crystal & system & functional & remark & result \\
\hline
reaction Al(acac)(CH3)* → Al(acac)* + CH3* on Rh(111) & acac: acetylacetonate & rev-vdW-DF2 & this method missed its lab check & activation energy from the adsorbed reactant 0.67 eV \\
the reaction C2H4* → CH2CH* + H* on N-terminated ε-TaN(10-11) & - & r2SCAN+rVV10//rev-vdW-DF2 & the same calculation in rev-vdW-DF2 missed its lab check & activation energy from the adsorbed reactant 0.82 eV; saddle-point energy with respect to the gaseous reactant -1.54 eV \\
reaction Ru(cymene)(chd)* → Ru(cyclo[CH2CHCHCHCHCH])(cymene)* + H* on Ru(0001) precovered with 5.7 NH per nm² & 1.59 nm² cell, chd: 1,3-cyclohexadiene, cymene: p-cymene & RPBE//rev-vdW-DF2 & the reactant is unbound in this method, so this means little & activation energy from the adsorbed reactant 1.40 eV \\
the reaction AlH(CH3)Cl* → AlHCl* + CH3* on Al/Rh-terminated RhAl(110) & - & RPBE//rev-vdW-DF2 & - & activation energy from the adsorbed reactant 0.74 eV; saddle-point energy with respect to the gaseous reactant -1.14 eV \\
dissociation of Mo(HCl)(NH2)Cl2* into Mo(NH2)Cl2* and HCl* on Mo/N-terminated β-Mo2N(001) & - & rev-vdW-DF2 & this method missed its lab check; the barrier may be far too high, as the path may not begin at the reactant's lowest pose; further bonds break past the saddle & activation energy from the adsorbed reactant 0.59 eV \\
the reaction Al(CH3)2Cl* → Al(CH3)2* + Cl* on Al-terminated θ-CuAl2(001) precovered with 21.9 Cu per nm² & 1.46 nm² cell & rev-vdW-DF2 & this method missed its lab check on clean surfaces' barriers; the surface itself rearranges; the layer rearranges into a lower form than its reference; an adsorbed state may be short-lived; it may split as it lands; the layer has a lower arrangement that the search missed; the barrier may be too high, as the path starts above the reactants' lowest state; counts from the reactant's rearranged layer; the top may be too high, as its layer is in a higher form than the reactant's; the layer is metastable & activation energy from the adsorbed reactant 0.79 eV \\
the reaction Ni(dmap)2* → Ni(dmap)* + dmap* on Si-terminated NiSi2(111) & dmap: 1-dimethylamino-2-propoxide & RPBE//rev-vdW-DF2 & - & activation energy from the adsorbed reactant 0.76 eV; saddle-point energy with respect to the gaseous reactant 0.81 eV \\
elementary step Co(CH3CH(CH3)NCHCNCH(CH3)CH3)(ads) → Co(ads) + CH3CH(CH3)NCHCNCH(CH3)CH3(ads) on the mixed Co/Si-terminated CoSi(100) surface & - & optB88-vdW//rev-vdW-DF2 & the same calculation in rev-vdW-DF2 missed its lab check & activation energy from the adsorbed reactant 1.09 eV \\
reaction Ti(CH3CH(CH3)O)(NH3)* → Ti(CH3CH(CH3)O)(NH2)* + H* on N/Ti-terminated TiN(100) & - & optB88-vdW//rev-vdW-DF2 & the same calculation in rev-vdW-DF2 missed its lab check; the barrier may be too low, as DFT didn't follow the whole path & activation energy from the adsorbed reactant 0.38 eV \\
the reaction SiICH2CHCH2* → SiCH2CHCH2* + I* on Ni/Si-terminated NiSi(111) & - & r2SCAN+rVV10//rev-vdW-DF2 & the same calculation in rev-vdW-DF2 missed its lab check; the surface itself rearranges; the saddle has no imaginary mode on a rigid slab & activation energy from the adsorbed reactant 0.03 eV \\
reaction CH3CC* → CH2CC* + H* on Ru/Si-terminated CsCl-type RuSi(110) & - & rev-vdW-DF2 & this method missed its lab check & activation energy from the adsorbed reactant 1.27 eV \\
surface reaction Mo(C2H5)F4_ads → MoF4_ads + C2H5_ads over Mo(110) & - & r2SCAN+rVV10//rev-vdW-DF2 & the same calculation in rev-vdW-DF2 missed its lab check; DFT didn't follow the whole path & activation energy from the adsorbed reactant 0.24 eV \\
decomposition of chemisorbed or physisorbed Hf(NH)Br2 to surface-bound HfNBr2 and H on Hf/N-terminated HfN(100) & - & optB88-vdW//rev-vdW-DF2 & the same calculation in rev-vdW-DF2 missed its lab check; the program warned about an electronic state; the barrier may be too low, as DFT didn't follow the whole path & activation energy from the adsorbed reactant 0.99 eV \\
SiBrI3* → SiBrI2* + I* on the Si-terminated C54-TiSi2(111) surface & - & rev-vdW-DF2 & this method missed its lab check & activation energy from the adsorbed reactant 0.10 eV; saddle-point energy with respect to the gaseous reactant -0.65 eV \\
reaction Al(C2H5)(EtCp)* → Al(EtCp)* + C2H5* on Al/Ni-terminated NiAl(110) & - & RPBE//rev-vdW-DF2 & - & activation energy from the adsorbed reactant 0.26 eV \\
decomposition of chemisorbed or physisorbed CoH(PF3) to surface-bound Co(PF3) and H on Al/Co-terminated CoAl(110) & - & r2SCAN+rVV10//rev-vdW-DF2 & the same calculation in rev-vdW-DF2 missed its lab check; a ligand is bound by another atom than usual; the energy of spin polarization is rev-vdW-DF2's; the program warned about an electronic state; may be too high, as its change with spin is borrowed; the slab's lower magnetic state isn't used & activation energy from the adsorbed reactant 0.27 eV \\